Computed values

LDA predicts that SiC (space group Imm2) (remark: doubtful) has a mixing enthalpy (reference states: Si and C, both in space group I4/mmm) of 42.15 meV per atom.